Crystal & Space group & Case & Functional & Remark & Result \\
\hline
Ta11Cr & Cmmm & - & DFT-r2SCAN & - & DOS within ~0.4 eV of E$_F$ 1.196 states/eV per atom \\
CrSn12 & Im-3 & - & DFT-HSE06 & - & DOS within ~0.4 eV of E$_F$ 0.463 states/eV per atom; near-E$_F$ spin polarization 3.29 %; maximum local spin moment 4.305 Bohr magnetons \\
Mn3NbCd8 & P3m1 & at 10 GPa & DFT-r2SCAN & - & DOS within ~0.4 eV of E$_F$ 0.421 states/eV per atom; near-E$_F$ spin polarization -13.84 %; maximum local spin moment 4.131 Bohr magnetons \\
Zr4S5Se2Te & P3m1 & at 8 GPa & HSE06+D3(BJ) & doubtful: the average over energy may be far from the value at the Fermi level itself, and can even change the other way & DOS within ~0.4 eV of E$_F$ 0.231 states/eV per atom \\
Hf$_2$OsAl$_3$ & #194 & - & DFT-r2SCAN & - & DOS within ~0.4 eV of E$_F$ 0.575 states/eV per atom; polycrystalline shear modulus in the Voigt-Reuss-Hill approximation 105.8 GPa; Young's modulus (Voigt–Reuss–Hill average) 261.7 GPa; C$_{11}$ 283.7 GPa; C$_{12}$ 104.3 GPa; C$_{13}$ 99.10 GPa \\
Fe$_3$InSn$_2$ & #191 & at a pressure of 12 GPa & DFT-r2SCAN & - & DOS within ~0.4 eV of E$_F$ 0.375 states/eV per atom; maximum local spin moment 2.206 Bohr magnetons \\
Ti$_3$O & #155 & at a pressure of 4 GPa & GFN1-xTB (tight binding) & - & DOS within ~0.4 eV of E$_F$ 3.007 states/eV per atom \\
YCo$_2$Si$_2$ & #139 & - & DFT-HSE06 & - & DOS within ~0.4 eV of E$_F$ 0.245 states/eV per atom \\
Ti$_6$TaAl$_5$ & #65 & - & WC & - & DOS within ~0.4 eV of E$_F$ 0.897 states/eV per atom \\
PtSbS & #198 & - & DFT-HSE06 & - & DOS within ~0.4 eV of E$_F$ 0.338 states/eV per atom \\
Mo$_2$InGaO$_8$ & #44 & - & MS-B86bl & - & DOS within ~0.4 eV of E$_F$ 0.254 states/eV per atom; near-E$_F$ spin polarization 72.30 %; maximum local spin moment 1.219 Bohr magnetons \\
Zn$_2$Ge$_2$PAs$_3$ & #38 & - & WC & - & DOS within ~0.4 eV of E$_F$ 0.178 states/eV per atom \\
TaW3S8 & P-6m2 & on the lattice of TaW3Se8 & vdW-DF-C09 & doubtful & DOS within ~0.4 eV of E$_F$ 0.195 states/eV per atom \\
D022 CrNi$_3$ & - & - & DFT-r2SCAN & - & DOS within ~0.4 eV of E$_F$ 1.171 states/eV per atom; near-E$_F$ spin polarization -9.30 %; maximum local spin moment 2.503 Bohr magnetons; orbital magnetic moment of the most magnetic element 0.003 Bohr magnetons \\
VSn$_4$ & #121 & - & DFT-PBEsol & - & DOS within ~0.4 eV of E$_F$ 0.622 states/eV per atom \\
Cr$_4$AlN$_3$ & #194 & - & DFT-PBEsol & - & DOS within ~0.4 eV of E$_F$ 0.928 states/eV per atom; near-E$_F$ spin polarization 36.80 %; maximum local spin moment 2.063 Bohr magnetons \\